formula	system	method	remark	sum of the two in-plane components of the infrared intensity per cell [km/mol]
α-cristobalite SiO2(101) with 4.9 single silanols per nm²	band of the O-H stretch of OH bonded to Si (one mode per cell) at the reacting site after the step Si-O-H* + HfCl4 → Si-O-HfCl3* + HCl (earlier: SiCl4 binds at O-H and loses Cl as HCl, then H2O replaces the grafted group's Cl with OH, releasing HCl (three times)), 1.6 nm² cell	DFT-PBEsol	not checked against measurements; the product may have lower forms; rough, from few k-points	59